DFT results

Task: estimate the r2SCAN with HSE06 band edges result for copper on the zinc site (CuZn) in Zn4SeS3 [P-43m] (ordered alloy) (remark: this method missed its lab check on levels).
Answer: zero-phonon line for electron capture in charge state 0 2.00 eV, reorganisation energy λ for electron capture by a centre of charge 0 0.20 eV, mean phonon energy Eph for capture of an electron by the 0 charge state 30 meV, Huang–Rhys factor (lower bound) for electron capture in the 0 charge state 6.7, classical barrier for nonradiative electron capture in the 0 charge state 4.08 eV and full width at half maximum of the emission band at 300 K for electron capture at charge 0 0.25 eV

Q: What does r2SCAN with HSE06 band edges give for Si on O's site in rutile SnO2 [P42/mnm] (remark: an unsure finite-size correction; a charge may not be stable)?
A: The zero-phonon line for electron capture in charge state +5 is 1.63 eV, the reorganisation energy λ for electron capture by a centre of charge +5 is 0.57 eV, the mean phonon energy Eph for capture of an electron by the +5 charge state is 32 meV, the Huang–Rhys factor (lower bound) for electron capture in the +5 charge state is 17.6, the classical barrier for nonradiative electron capture in the +5 charge state is 0.50 eV and the full width at half maximum of the emission band at 300 K for electron capture at charge +5 is 0.43 eV.

Task: estimate the hybrid DFT (HSE06) result for copper at an interstitial site (Cu_i) in inverse spinel SnZn2O4 [P4122] (remark: a lower state may be missing; this method missed its lab check on levels).
Answer: ZPL position for hole capture by a center of charge +1 1.90 eV, Franck–Condon shift for hole capture at charge +1 1.47 eV, avg. phonon energy (h⁺ capture at q = +1) 39 meV and classical NMP hole-capture barrier (initial charge state +1) 0.03 eV

Q: What does DD-RSH-CAM give for carbon at an interstitial site (C_i) in Zn7MgSe8 [F-43m] (ordered alloy) (remark: a lower state may be missing; this method missed its lab check on levels)?
A: The zero-phonon line for electron capture in charge state +1 is 1.86 eV, the reorganisation energy λ for electron capture by a centre of charge +1 is 0.54 eV, the mean phonon energy Eph for capture of an electron by the +1 charge state is 50 meV, the Huang–Rhys factor (lower bound) for electron capture in the +1 charge state is 10.8, the classical barrier for nonradiative electron capture in the +1 charge state is 0.80 eV and the PL band maximum ħω_max for radiative capture of a CBM electron in charge state +1 is 1.32 eV.

Task: estimate the hybrid DFT (HSE06) result for niobium on the arsenic site (NbAs) in monoclinic As2Se3 [P21/c] (Wyckoff position 4e, coordinated by 3 Se at 2.43 Å on average).
Answer: zero-phonon line for electron capture in charge state +1 1.16 eV, reorganisation energy λ for electron capture by a centre of charge +1 0.30 eV, mean phonon energy Eph for capture of an electron by the +1 charge state 19 meV, classical barrier for nonradiative electron capture in the +1 charge state 0.63 eV, PL band maximum ħω_max for radiative capture of a CBM electron in charge state +1 0.86 eV and full width at half maximum of the emission band at 300 K for electron capture at charge +1 0.30 eV

Q: What does r2SCAN with HSE06 band edges give for interstitial C in MgZn3Se4 [P-43m] (an ordered alloy) (remark: a lower state may be missing)?
A: The zero-phonon line for electron capture in charge state +1 is 1.43 eV and the reorganisation energy λ for electron capture by a centre of charge +1 is 2.08 eV.

Task: estimate the hybrid DFT (HSE06) result for B on Sb's site in Al8SbAs7 [F-43m] (an ordered alloy) (remark: may be too deep).
Answer: zero-phonon line for electron capture in charge state -1 1.06 eV

Task: estimate the DD-RSH-CAM result for Ge on Se's site in MgZnSe2 [P-4m2] (an ordered alloy).
Answer: zero-phonon line for electron capture in charge state +1 2.25 eV, reorganisation energy λ for electron capture by a centre of charge +1 0.64 eV, mean phonon energy Eph for capture of an electron by the +1 charge state 22 meV, Huang–Rhys factor (lower bound) for electron capture in the +1 charge state 29.0, classical barrier for nonradiative electron capture in the +1 charge state 1.02 eV and PL band maximum ħω_max for radiative capture of a CBM electron in charge state +1 1.61 eV

Q: What does DD-RSH-CAM give for tin on the arsenic site (SnAs) in Al2SbAs [P-4m2] (ordered alloy) (remark: this method missed its lab check on levels)?
A: The zero-phonon line for electron capture in charge state 0 is 1.03 eV, the reorganisation energy λ for electron capture by a centre of charge 0 is 0.23 eV, the mean phonon energy Eph for capture of an electron by the 0 charge state is 33 meV, the Huang–Rhys factor (lower bound) for electron capture in the 0 charge state is 7.0, the classical barrier for nonradiative electron capture in the 0 charge state is 0.69 eV and the PL band maximum ħω_max for radiative capture of a CBM electron in charge state 0 is 0.80 eV.

Q: What does r2SCAN+rVV10 with HSE06 band edges give for bromine on the antimony site (BrSb) in zinc-blende GaSb (remark: an unsure finite-size correction)?
A: The ZPL position for hole capture by a center of charge +1 is 0.47 eV, the Franck–Condon shift for hole capture at charge +1 is 0.15 eV, the avg. phonon energy (h⁺ capture at q = +1) is 18 meV, the Huang–Rhys factor (lower bound) for hole capture in the +1 charge state is 8.6, the classical NMP hole-capture barrier (initial charge state +1) is 0.17 eV and the full width at half maximum of the emission band at 300 K for hole capture at charge +1 is 0.21 eV.

Q: What does r2SCAN with HSE06 band edges + a polaron self-interaction correction give for potassium on the magnesium site (KMg) in ZnMgO2 [Pmc21] (ordered alloy) (remark: this method missed its lab check on levels)?
A: The zero-phonon line for electron capture in charge state 0 is 2.45 eV, the reorganisation energy λ for electron capture by a centre of charge 0 is 0.76 eV, the mean phonon energy Eph for capture of an electron by the 0 charge state is 55 meV, the Huang–Rhys factor (lower bound) for electron capture in the 0 charge state is 13.9, the classical barrier for nonradiative electron capture in the 0 charge state is 0.92 eV and the full width at half maximum of the emission band at 300 K for electron capture at charge 0 is 0.54 eV.

Q: What does DD-RSH-CAM give for boron on the silicon site (BSi) in ZrSiO4 [I41/amd] (remark: this method missed its lab check on levels)?
A: The zero-phonon line for electron capture in charge state 0 is 5.54 eV, the reorganisation energy λ for electron capture by a centre of charge 0 is 1.67 eV, the mean phonon energy Eph for capture of an electron by the 0 charge state is 74 meV, the Huang–Rhys factor (lower bound) for electron capture in the 0 charge state is 22.5, the classical barrier for nonradiative electron capture in the 0 charge state is 2.23 eV and the PL band maximum ħω_max for radiative capture of a CBM electron in charge state 0 is 3.87 eV.

Task: estimate the hybrid DFT (HSE06) result for vanadium (V, which isn't a vacancy) on Ga's site in GaAlSb2 [P-4m2] (an ordered alloy) (remark: this method missed its lab check on levels).
Answer: ZPL position for hole capture by a center of charge -1 0.74 eV, Franck–Condon shift for hole capture at charge -1 0.14 eV, avg. phonon energy (h⁺ capture at q = -1) 20 meV, Huang–Rhys factor (lower bound) for hole capture in the -1 charge state 7.0, classical NMP hole-capture barrier (initial charge state -1) 0.63 eV and free-to-bound emission peak (radiative hole capture, initial q = -1) 0.60 eV

Task: estimate the DD-RSH-CAM result for palladium on the aluminum site (PdAl) in AlGa7As8 [F-43m] (ordered alloy).
Answer: zero-phonon line for electron capture in charge state 0 1.09 eV, reorganisation energy λ for electron capture by a centre of charge 0 0.11 eV, mean phonon energy Eph for capture of an electron by the 0 charge state 25 meV, Huang–Rhys factor (lower bound) for electron capture in the 0 charge state 4.3, classical barrier for nonradiative electron capture in the 0 charge state 2.30 eV and PL band maximum ħω_max for radiative capture of a CBM electron in charge state 0 0.99 eV

Task: estimate the hybrid DFT (HSE06) result for interstitial K in Al7BN8 [Cm] (an ordered alloy) (remark: a lower state may be missing; the guest may have taken a host atom's site; the carriers may be the host's own; this method missed its lab check on levels).
Answer: ZPL position for hole capture by a center of charge 0 3.65 eV, Franck–Condon shift for hole capture at charge 0 1.53 eV, free-to-bound emission peak (radiative hole capture, initial q = 0) 2.12 eV and full width at half maximum of the emission band at 300 K for hole capture at charge 0 0.85 eV

Task: estimate the r2SCAN+rVV10 with HSE06 band edges result for palladium at an interstitial site (Pd_i) in antimonselite (Sb2Se3) (remark: a lower state may be missing).
Answer: ZPL position for hole capture by a center of charge -2 0.76 eV, Franck–Condon shift for hole capture at charge -2 0.20 eV, avg. phonon energy (h⁺ capture at q = -2) 14 meV, Huang–Rhys factor (lower bound) for hole capture in the -2 charge state 14.2, classical NMP hole-capture barrier (initial charge state -2) 0.39 eV and full width at half maximum of the emission band at 300 K for hole capture at charge -2 0.24 eV

Q: What does r2SCAN with HSE06 band edges give for silver on the lithium site (AgLi) in LiNbO3-type TaLiO3 (remark: a charge may not be stable)?
A: The zero-phonon line for electron capture in charge state +1 is 3.58 eV, the reorganisation energy λ for electron capture by a centre of charge +1 is 1.28 eV, the mean phonon energy Eph for capture of an electron by the +1 charge state is 53 meV, the Huang–Rhys factor (lower bound) for electron capture in the +1 charge state is 24.2, the classical barrier for nonradiative electron capture in the +1 charge state is 1.03 eV and the full width at half maximum of the emission band at 300 K for electron capture at charge +1 is 0.70 eV.

Q: What does hybrid DFT (HSE06) give for rhenium on the zinc site (ReZn) in zinc-blende ZnSe [F-43m]?
A: The zero-phonon line for electron capture in charge state +2 is 1.96 eV, the reorganisation energy λ for electron capture by a centre of charge +2 is 0.23 eV, the mean phonon energy Eph for capture of an electron by the +2 charge state is 23 meV, the Huang–Rhys factor (lower bound) for electron capture in the +2 charge state is 10.1, the classical barrier for nonradiative electron capture in the +2 charge state is 3.18 eV and the PL band maximum ħω_max for radiative capture of a CBM electron in charge state +2 is 1.73 eV.

Q: What does hybrid DFT (HSE06) give for iridium on the lanthanum site (IrLa) in hexagonal La2O3?
A: The ZPL position for hole capture by a center of charge -1 is 2.70 eV, the Franck–Condon shift for hole capture at charge -1 is 1.04 eV, the avg. phonon energy (h⁺ capture at q = -1) is 63 meV, the Huang–Rhys factor (lower bound) for hole capture in the -1 charge state is 16.6, the classical NMP hole-capture barrier (initial charge state -1) is 0.66 eV and the free-to-bound emission peak (radiative hole capture, initial q = -1) is 1.66 eV.

Q: What does hybrid DFT (HSE06) give for rhenium on the gallium site (ReGa) in Al7GaN8 [Cm] (ordered alloy)?
A: The zero-phonon line for electron capture in charge state +2 is 2.97 eV, the reorganisation energy λ for electron capture by a centre of charge +2 is 0.74 eV, the mean phonon energy Eph for capture of an electron by the +2 charge state is 86 meV, the Huang–Rhys factor (lower bound) for electron capture in the +2 charge state is 8.6, the classical barrier for nonradiative electron capture in the +2 charge state is 1.67 eV and the PL band maximum ħω_max for radiative capture of a CBM electron in charge state +2 is 2.23 eV.

Q: What does DD-RSH-CAM give for molybdenum on the aluminum site (MoAl) in Al3InAs4 [P-43m] (ordered alloy)?
A: The zero-phonon line for electron capture in charge state +1 is 1.37 eV, the reorganisation energy λ for electron capture by a centre of charge +1 is 0.21 eV, the mean phonon energy Eph for capture of an electron by the +1 charge state is 27 meV, the Huang–Rhys factor (lower bound) for electron capture in the +1 charge state is 7.8, the classical barrier for nonradiative electron capture in the +1 charge state is 1.56 eV and the PL band maximum ħω_max for radiative capture of a CBM electron in charge state +1 is 1.15 eV.